DFT results

Q: What does rev-vdW-DF2 give for the band of the bend of OH bonded to Si (mixed with the Si-O stretch of OH bonded to Si; motion of the slab's own bonds; the lower in wavenumber of 2 such; 2 modes per cell) at the reacting site before the step Zn-O-H* + HfCl4 → Zn-O-HfCl3* + HCl (earlier: ZnMe2 binds at O-H and loses Me as CH4, then H2O replaces the grafted group's Me with OH, releasing CH4) on α-cristobalite SiO2(101) with 4.9 single silanols per nm² (1.6 nm² cell) (remark: not checked against measurements)?
A: The IIR per cell (E ⊥ surface) is 13 km/mol.

Q: What does PBEsol give for the band of the antisymmetric C-H stretch of CH2 bonded to Al and C (mixed with the antisymmetric C-H stretch of CH3 bonded to C; one mode per cell) at the reacting site after the step O-H* + AlEt3 → O-AlEt2* + C2H6 on hydroxylated monoclinic HfO2(-111), with 2.3 terminal OH and 2.3 bridging OH per nm² (1.3 nm² cell) (remark: not checked against measurements; the product may have lower forms)?
A: The IIR per cell (E ⊥ surface) is 0.2 km/mol.

Q: What does rev-vdW-DF2 give for the band of the bend of OH bonded to Ga (the lower in wavenumber of 2 such; one mode per cell) at the reacting site before the step O-H* + AlMe3 → O-AlMe2* + CH4 on amorphous InGaZnO₄ slab bearing 6.9 OH per square nanometer of surface (cell covering 1.2 square nanometres) (remark: not checked against measurements; one small patch, and a learned potential made the glass)?
A: The IIR per cell (E ⊥ surface) is 6.8 km/mol.

Task: estimate the r2SCAN+rVV10 result for the band of the umbrella of CH3 bonded to Si (one mode per cell) at the reacting site after the step SiH3CH3(g) → SiH3* + CH3* (at the two atoms of one dimer (bare Si and bare Ge)) on Si(001)-2×1 with all other surface sites capped by H (cell covering 2.4 square nanometres) (remark: not checked against measurements; the product may have lower forms).
Answer: IIR per cell (E ⊥ surface) 6.8 km/mol

Task: estimate the PBEsol result for the band of the twist of CH2 bonded to C and three Ru (mixed with the rock of CH3 bonded to C; 2 modes per cell) at the reacting site after the step ZnEt* → Zn* + Et* (earlier: ZnEt2 dissociates at its bond to Et) on bare (0001)-oriented Ru (cell covering 1.0 square nanometres) (remark: not checked against measurements; the product may have lower forms).
Answer: IIR per cell (E ⊥ surface) 0.0 km/mol

Task: estimate the rev-vdW-DF2 result for the band of the antisymmetric C-H stretch of CH3 bonded to Si (6 modes per cell) at the reacting site after the step SiHMe3 → SiMe3* + H* on bare Ir(111) (1.0 nm² cell) (remark: not checked against measurements; the product may have lower forms).
Answer: IIR per cell (E ⊥ surface) 25 km/mol

Task: estimate the PBEsol result for the band of the Si-O stretch of O bonded to two Al and Si (one mode per cell) at the reacting site after the step O-H* + O-SiMe2(NMe2)* → (O)2SiMe2* + HNMe2 (earlier: SiMe2(NMe2)2 binds at O-H and loses NMe2 as HNMe2) on hydroxylated (0001) surface of α-Al₂O₃ at a bridging OH coverage of 15.3 nm⁻² (cell covering 1.4 square nanometres) (remark: not checked against measurements; the product may have lower forms; rough, from few k-points).
Answer: per-cell infrared absorption intensity summed over x and y in the surface plane 220 km/mol

Q: What does rev-vdW-DF2 give for the band of the up-and-down vibration of H bonded to three Mo (mixed with the in-plane vibration of H bonded to three Mo; one mode per cell) at the reacting site before the step F* + H* → HF (earlier: HF dissociates at a bond to H) on bare Mo(110) (1.1 nm² cell) (remark: not checked against measurements)?
A: The IIR per cell (E ⊥ surface) is 0.6 km/mol.